First-principles data

At the AM05 level, $\mathrm{Zr_{Ca}}$ in calcium tungstate (CaWO$_4$) [C2/c, monoclinic] (1 in 4) (remark: doubtful: it includes the strain energy of another functional's geometry) shows a substitution energy of 1.8 eV.
According to DFT-HSE06, $\mathrm{Zn_{Pb}}$ in rock salt lead telluride (1 in 16) (remark: doubtful: it includes the strain energy of another functional's geometry) has a substitution energy of 0.5 eV.
According to PET-MAD-S 1.6 (machine-learned potential), $\mathrm{Zn_{Al}}$ (5-fold site) in Al$_2$Cu$_3$CoTi$_2$ [Pm, monoclinic] (1 in 8) has a substitution energy of 0.6 eV.
At the r²SCAN+D3(BJ) level, $\mathrm{In_{Ga}}$ (site 2 of 2) in 3R-gallium selenide (1 in 14) shows a substitution energy of 0.1 eV.
At the r²SCAN+rVV10+SOC level, $\mathrm{La_{Ti}}$ in Cr$_2$Ti [Fd-3m, cubic] (1 in 8) shows a substitution energy of 3.8 eV.
At the AM05 level, Al substituting for Zn (next to 4 Au and 4 Zn) in ZrAuZn2 [F-43m] (1 in 16) (remark: doubtful: it includes the strain energy of another functional's geometry) shows a substitution energy of 0.0 eV.
At the SevenNet-l3i5 (machine-learned potential) level, $\mathrm{F_{C}}$ (next to 3 Hf and 3 Zr) in Zr$_3$Hf$_2$C$_2$N$_3$ [R3m, rhombohedral] (1 in 8) shows a substitution energy of -2.4 eV.
According to r²SCAN+rVV10, $\mathrm{Ag_{Mg}}$ in magnesium tantalate (MgTa$_2$O$_6$) [P4$_2$/mnm, tetragonal] (1 in 4) (remark: doubtful: it includes the strain energy of another functional's geometry) has a substitution energy of 7.0 eV.